formula & space group & system & functional & remark & work function φ [eV] & measured \\
\hline
ZrHf & P$\bar{6}$m2 & (11$\bar{2}$0) slab, 8.0 Å thick film & DFT (PBE) & - & 3.15 & - \\
TaZrN$_2$ & C2/m & (010) slab, 4.6 Å thick film & r2SCAN meta-GGA & - & 3.89 & - \\
TiNbN$_2$ & P$\bar{3}$m1 & (10$\bar{1}$0) slab, 10.1 Å thick film & DFT (PBEsol) & - & 4.08 & - \\
NbSe2 & - & neutral Nb-on-Se antisite in a sheet, 36-atom cell & DFT (PBEsol) & doubtful & 5.03 & - \\
Nb2AsP & Imm2 & (010) surface, 6.8 Å film & revPBE+SOC & - & 4.49 & - \\
Al$_3$Cu & Pm$\bar{3}$m & (111) slab, 9.0 Å thick film & DFT (PBE) & - & 4.03 & - \\
Pd$_2$GeSi & P2$_1$ & (100) slab, 9.8 Å thick film & DFT (PBE) & - & 4.54 & - \\
Li & Fm$\bar{3}$m & (001) slab, 19.4 Å thick film & revPBE & - & 3.03 & Li (phase not stated): work function = 2.9 eV (relatively uncertain value, field emission) \\
CoCuAl & F-43m & (110) surface, 3.9 Å film & DFT (PBEsol) & - & 4.41 & - \\
PdNi & P$\bar{3}$m1 & (10$\bar{1}$0) slab, 7.0 Å thick film & DFT (PBE) & - & 5.04 & - \\
Fe$_3$Re & P6$_3$/mmc & (0001) slab, 4.0 Å thick film & DFT (PBE) & doubtful & 5.01 & - \\
rocksalt HfN & Fm$\bar{3}$m & (001) slab, 11.3 Å thick film & DFT (PBE) & - & 2.28 & HfN (Fm-3m): work function = 3.7 eV \\
Pb$_2$Pd & I4/mcm & (101) slab, 6.8 Å thick film & DFT (PBEsol) & - & 3.97 & - \\
InPd$_2$As & Pmn2$_1$ & (100) slab, 7.1 Å thick film & DFT-LDA & - & 4.85 & - \\
MoB4 & Immm & (110) surface, 7.6 Å film & rev-vdW-DF2 & - & 5.23 & - \\
CrB-type PbBa & - & (001) slab, 14.4 Å thick film & RPBE+D3 & - & 2.84 & - \\
BaSi$_2$ & - & (11$\bar{2}$0) slab, approx. thickness 10 Å, Sc instead of the outermost Ba & DFT-LDA & - & 4.86 & - \\
WC-type NbN & - & (11$\bar{2}$0) slab, 5.9 Å thick film & PBE+SOC & - & 3.63 & NbN (phase not stated): work function = 3.92 eV \\
Nb$_2$CS$_2$ & - & two-dimensional crystal & rSCAN & - & 5.81 & - \\
AuCu3-type Bi$_3$La & - & (111) slab, 11.6 Å thick film & vdW-DF2 & - & 3.98 & - \\
Hf2Zr2Se3STe4 & - & sheet & DFT (PBEsol) & - & 4.98 & - \\
half-Heusler TaFeSb & F-43m & (110) surface, 14.7 Å film & DFT (PBEsol) & doubtful & 4.27 & - \\
TiNb$_4$N$_5$ & I4/mmm & (110) slab, 4.4 Å thick film & DFT (PBE) & - & 3.06 & - \\
TaHfSe$_4$ & P2/m & two-dimensional crystal, 2-layer stack & rev-vdW-DF2 & - & 4.96 & - \\